Calculated properties

crystal; functional; remark; result
In_S in free-standing monolayer 2H-MoS2; rev-vdW-DF2; not checked against measurements; charge-neutral formation energy, solid In and α-S references 2.81 eV
O_Se in free-standing monolayer 2H-WSe2; HSE; not checked against measurements; formation energy for charge state q = 0, with μ_Se from solid Se and the other species referenced to O2 gas -1.36 eV
Y_W in free-standing monolayer 2H-WS2; HSE; "a lower bound, as the guest's own compounds aren't counted; not checked against measurements"; "W-rich formation energy for charge state q = 0, with yttrium supplied from its hcp metal 1.12 eV; S-rich formation energy for charge state q = 0, with yttrium supplied from its hcp metal -1.62 eV"
single Ag atom adsorbed on a suspended h-BN monolayer; HSE; not checked against measurements; formation energy for charge state q = 0, with μ_Ag from face-centered cubic Ag 2.36 eV